{"compound": "low-density non-crystalline InGaZnO₄ (mass density 4.75 g/cm³)", "system": "O vacancy (charge +1; the missing O was bonded to 1 In and 3 Zn; nearest metals In at 2.1 Å, Zn at 2.1 Å, Zn at 2.4 Å, Zn at 3.0 Å and Zn at 3.1 Å)", "method": "HSE06", "remark": "not checked against measurements; a learned potential made the glass; it may ionize in a larger cell", "excess energy over the mean of the next higher and next lower charge states (positive means never the ground state) [eV]": 0.66}